Pb15MoO16 in I4mm by r²SCAN (remark: the magnetic order is undecided) => net magnetic moment 0.12 μB/atom
ordered In0.5Ga0.5S in I4/mcm, #140 by r²SCAN => net magnetic moment 0.00 μB/atom
Pt2FeIn in P4/mmm, #123 by r²SCAN => net magnetic moment 0.00 μB/atom
Cu3MnS4 in P-43m, #215 by r²SCAN (remark: the magnetic order is undecided) => net magnetic moment 0.00 μB/atom